Calculated properties

## Ni1 Sc1 Zn3 (Pm-3m)
r2SCAN meta-GGA results
scandium 3d occupation number per atom: 2.3
Sc 3d-band center vs. EF (occupied states): -1.78 eV
nickel 3d occupation number per atom: 9.0
Ni 3d-band center vs. EF (occupied states): -1.69 eV
zinc 3d occupation number per atom: 10
Zn 3d-band center vs. EF (occupied states): -7.23 eV